Calculated properties

Crystal; Space group; Functional; Remark; Result
antiperovskite Sc3AlC; -; rev-vdW-DF2; doubtful; density of states within about 0.2 eV of the Fermi level 0.203 states/eV per atom
LiPN2; I-42d; PBEsol on HSE06 bands+SOC; -; "electron mobility at 300 K (mean over directions) 282.3 cm²/(V s); electron mobility at 300 K (in the basal plane) 281.1 cm²/(V s); electron mobility at 300 K (along c) 284.8 cm²/(V s); electron mobility at 300 K (along the stress) 281.1 cm²/(V s); electron mobility at 300 K (across the stress, on average) 282.9 cm²/(V s)"
ScAlN2; P-4m2; PET-MAD-S 1.6+D3(BJ) (machine-learned potential); -; lowest optical phonon at the zone centre (negative if imaginary) 285.2 cm⁻¹
ZrNbN2; P-6m2; revPBE; -; "density of states within about 0.2 eV of the Fermi level 0.400 states/eV per atom; mean Fermi velocity 4.109 10⁵ m/s"